DFT results

Q: What does r2SCAN-D4//ωB97X-D3(BJ) give for gaseous TiMe (name: methyltitanium) (remark: not checked against measurements)?
A: The ionisation energy (vertical) is 6.63 eV, the first adiabatic ionization energy is 6.59 eV, the EA_vert is 0.53 eV, the AEA is 0.54 eV and the vertical detachment energy of the anion is 0.56 eV.

Task: estimate the B2GP-PLYP-D3(BJ)//ωB97X-D3(BJ) result for the gas-phase DEA reaction WClBr$_2$ + e⁻ → WClBr⁻ + Br (remark: not checked against measurements; a ground state's spin is unsure).
Answer: 0 K thermochemical limit for the reaction 2.07 eV

Q: What does DFT-r2SCAN give for silver on the copper site (Ag$_{\mathrm{Cu}}$) in copper dialuminide (CuAl$_2$) (space group I4/mcm) (remark: not checked against measurements)?
A: The dissolution energy of Ag with elemental bulk Ag and Cu as reference states is 1.00 eV.

Task: estimate the rev-vdW-DF2 result for solid Ga(C2H6Se)Cl3 (C2H6Se has SMILES C[Se]C) (molecular crystal, space group Pbcm, 4 formula units per primitive cell).
Answer: Ga-Cl bond length (avg.) 2.192 Å, Ga-Se bond length (avg.) 2.497 Å, closest intermolecular Cl···H contact 2.76 Å, closest intermolecular Cl···C contact 3.48 Å, minimum intermolecular Cl–Cl distance 3.54 Å and closest intermolecular Ga···Cl contact 4.01 Å